Task: estimate the r²SCAN result for vacancy-mediated Cu diffusion in trigonal Ta2N in P-31m (substitutional on the Ta site, paired with V_Ta) (remark: not checked against measurements).
Answer: solute–vacancy binding enthalpy at 0 K (positive when the pair is bound) 0.11 eV

Q: What does optB86b-vdW on r²SCAN geometries give for vacancy-mediated Co diffusion in orthorhombic NiSi in Pnma (substitutional on the Ni site, paired with a Ni vacancy, b < a < c setting) (remark: not checked against measurements)?
A: The solute–vacancy binding enthalpy at 0 K (positive when the pair is bound) is 0.05 eV.

Q: What does PBEsol on r²SCAN geometries give for vacancy-mediated Cu diffusion in tetragonal Ti2CN in I4_1/amd (ordered compound, not a random alloy, X_Ti–V_Ti pair (X = migrating atom)) (remark: not checked against measurements)?
A: The solute–vacancy binding enthalpy at 0 K (positive when the pair is bound) is -0.06 eV.

Q: What does optB86b-vdW on r²SCAN geometries give for Co migration by the vacancy mechanism in RuTi in Pm-3m (on Ti's site, paired with a vacancy of Ti) (remark: not checked against measurements)?
A: The solute–vacancy binding enthalpy at 0 K (positive when the pair is bound) is -0.20 eV.

Task: estimate the RPBE on r²SCAN geometries result for Co migration by the vacancy mechanism in TiN in Fm-3m (on Ti's site, paired with a vacancy of Ti) (remark: not checked against measurements).
Answer: solute–vacancy binding enthalpy at 0 K (positive when the pair is bound) 0.05 eV

Task: estimate the RPBE on r²SCAN geometries result for vacancy-mediated Sn diffusion in cubic CoSi2 in Fm-3m (substitutional on the Si site, paired with V_Si) (remark: not checked against measurements; a structure wasn't relaxed in its final electronic state; the host rearranges differently round the pair and the lone vacancy).
Answer: solute–vacancy binding enthalpy at 0 K (positive when the pair is bound) 0.22 eV

Q: What does r²SCAN give for Fe migration by the vacancy mechanism in NiAl in Pm-3m (on Al's site, paired with a vacancy of Al) (remark: not checked against measurements)?
A: The solute–vacancy binding enthalpy at 0 K (positive when the pair is bound) is 0.03 eV.

Q: What does optB86b-vdW on r²SCAN geometries give for W migration by the vacancy mechanism in Nb2N in P-31m (on Nb's site, paired with a vacancy of Nb) (remark: not checked against measurements)?
A: The solute–vacancy binding enthalpy at 0 K (positive when the pair is bound) is 0.21 eV.